Calculated properties

crystal & symmetry & system & method & smallest-magnitude principal value of the ¹⁴N hyperfine tensor [MHz] & ¹⁴N principal hyperfine coupling constant (middle by magnitude) [MHz] & largest-magnitude principal value of the ¹⁴N hyperfine tensor [MHz] & core polarisation term of the ¹⁴N isotropic HFCC [MHz] \\
\hline
wurtzite AlN & P63mc & Li on Al's site next to S on N's site, charge +1, spin 1, about Cs symmetry, nucleus: N with 3 Al at 1.89 to 1.93 Å and 1 Li at 2.10 Å, with the most spin, mean of 2 alike & hybrid DFT (HSE06) & -6.45 & -6.75 & 46.8 & -17.6 \\